Computed values

Task: estimate the DD-r2SCAN result for Co replacing La (CoLa) in hexagonal La2O3 (P-3m1, #164) (μ_tot(q = 0) = 4 μB, μ_tot(q = -1) = 3 μB) (remark: such values missed their lab check).
Answer: PL FWHM (0 K, electron capture, initial charge 0) 0.58 eV

Task: estimate the DD-r2SCAN result for a H–As defect pair (H_i–As_Si) in 4H-SiC (cubic-like Si lattice site (k), N↑ − N↓ = 1 at charge +1 and 0 at charge 0 (moments in μB), local-minimum but not lowest-energy structure at charge 0) (remark: one charge is never the lowest (negative U); such values missed their lab check).
Answer: PL FWHM (0 K, electron capture, initial charge +1) 0.44 eV and PL band width W(0 K) for hole capture by the 0 state 0.44 eV